Calculated properties

Task: estimate the PBEsol ΔSCF on r2SCAN+rVV10 geometries result for a surface Hf atom (bonded to 5 O and F, and to Cl of the adsorbate; 3.3 Å below the adsorbate-free surface's top heavy atom) beside intact adsorbed BCl3 on amorphous HfO2 with 6.7 F per nm² (coverage 0.84 per nm²) (remark: its lab check passed, but had no case like this; one small patch, and a learned potential made the glass; the surface is metastable, as it has a lower form; less sure for a transition metal in a compound).
Answer: core-level Hf 4f7/2 binding-energy shift (relative to the substrate's own line) 0.77 eV